Compound  Space group  System  Method  net μ$_{spin}$ per cell [Bohr magnetons]  Maximum spin magnetic moment on a single atom [Bohr magnetons]
Ba2 Ca1 F6  Immm  Cs replacing Ba (Cs$_\text{Ba}$), sublattice concentration 1/8  GGA-PBEsol  1  0.112